At the HSEsol level, cubic PtRuP (F-43m, #216) shows a theoretical E_gap of 0.00 eV.
According to DFT (PBEsol), rhombohedral ZnCd2Mg2Te5 (R3m, #160) (shear strain of +1.12% between the [0001] and [1-100] directions) has a softest optical mode frequency at q = 0 (negative if unstable) of 19.98 cm-1.
At the hybrid DFT (HSE06) level, perovskite potassium trifluorozincate (at 20 gigapascals) shows an a of 3.851 Å, a density of 4.696 g/cm^3, an average nearest-neighbour interatomic distance of 2.085 Å, a distance from potassium to the closest atom in its first coordination shell of 2.723 Å, a distance from K to its farthest first-shell neighbor of 2.723 Å and a volume change of -15.89 %. Measurements on KZnF3 (cubic perovskite, Pm-3m) at ambient pressure find a density of 4.024 g/cm³ (295 K, X-ray density). Measurements on KZnF3 (perovskite, Pm-3m) at ambient pressure find a = 4.06 Å (cubic or pseudocubic cell).
At the DFT (PBEsol) level, cubic aluminum orthovanadate (F-43m, #216) shows a conduction-band effective mass of 3.35 m₀.
At the r2SCAN+rVV10 level, Rb2MnSnS4 (I-42m) shows a magnetization M of 0.00 μB per atom.
According to HSE12, cubic Cd3MgO4 (P-43m, #215) has a theoretical E_gap of 2.27 eV.
At the rVV10 level, monoclinic Zn3Sb6SeS2 (Cm, #8) (remark: doubtful: it relaxed to a cell whose proportions differ from the given one's by over 8%) shows an atomic volume of 29.1 Å³/atom.
According to HSE06+D3(BJ), orthorhombic VSc3O4Cl4 (Fmm2, #42) has a magnetization M of 0.17 μB per atom.
According to DFT (LDA), trigonal AlLiCs2F6 (P-3m1, #164) has a formation energy from the elements of -3.40 eV atom⁻¹.
At the PET-OMat-S (machine-learned potential) level, hexagonal Ca4N2ClI (P-6m2, #187) (under uniaxial strain of -3% in the [11-20] direction, other dimensions fixed) (remark: without LO-TO splitting) shows a highest-frequency Γ mode without LO–TO splitting of 491 cm-1.
According to hybrid DFT (HSE06), rhombohedral Sn2Si3C4Ge (R3m, #160) (at 3 gigapascals) has a mean density of states in a window of roughly ±0.2 eV centred on E_F of 0.084 states/eV per atom.
According to hybrid DFT (HSE06), Ca2FeN2 (C2/m) (remark: not the ground state; doubtful) has a formation energy from the elements of -0.68 eV atom⁻¹.